DFT results

| Crystal | Symmetry | Theory | Result |
|---|---|---|---|
| tetragonal La2Ir3PtAl4 | P-4m2 | r2SCAN | bandgap calculated with spin–orbit coupling (SOC) 0.00 eV |
| rhombohedral Mg2Co3Sb | R-3m | r2SCAN | ΔH_f 0.0 eV/atom |
| monoclinic Zn2NiV3O8 | C2 | r2SCAN+U shifted to the HSE06 gap | zero-frequency electronic refractive index 2.31; electronic dielectric constant 5.34; real refractive index (589 nm) 3.76; birefringence Δn at long wavelengths 0.366; optical birefringence at 589 nm 2.901; threshold energy for direct absorption of 1 per micrometer 1.99 eV |
| tetragonal SrLa2Mn2O7 | I4mm | r2SCAN+U | calculated full band gap of the gapped spin channel 3.74 eV |
| BaLaAgSi3 | Fmmm | r2SCAN | Im ε_inter at ħω = 3 eV 14; Im ε_inter at ħω = 5 eV 8.4 |
| monoclinic KBaYSi2O7 | P21/c | r2SCAN shifted to the HSE06 gap | threshold energy for direct absorption of 1 per micrometer 7.22 eV; calculated offset of the absorption onset above the band gap 0.73 eV; threshold energy for direct absorption of 10 per micrometer 7.65 eV; α_dir(589 nm) 0.00 per μm; ideal PCE at 0.5 μm absorber thickness (direct transitions only) 0.0 % |
| tetragonal Y2CuGa | P4/mmm | r2SCAN | 4p orbital population per Ga atom (occupied states) 2.5; Ga 4p-band center vs. E_F (occupied states) -1.95 eV |
| HfCu3 | Pmmn | r2SCAN | atomic volume 14 Å³/atom |